Q: What does PBEsol+SOC give for CeCs2I6 in P-3m1?
A: The theoretical minimum vertical band gap is 0.692 eV.